## beta-gallium(III) oxide, Li_Ga, charge -1, spin 1/2, on the Ga site with 4 O at a mean 1.84 Å, about Cs symmetry, nucleus: Ga with 4 O at 1.83 to 1.86 Å, 4.27 Å from the atom with the most spin
PBEsol on HSE06 geometries results
CQ(⁶⁹Ga): 14.8 MHz
Voronoi spin population of the atom: -0.001 electrons

## gallium nitride, Al_Ga-Mn_Ga complex, charge -1, spin 5/2, about C1 symmetry, nucleus: Ga with 4 N at 1.91 to 1.96 Å, 3.18 Å from the atom with the most spin
r²SCAN on HSE06 geometries results
CQ(⁶⁹Ga): -10.1 MHz
Voronoi spin population of the atom: 0.008 electrons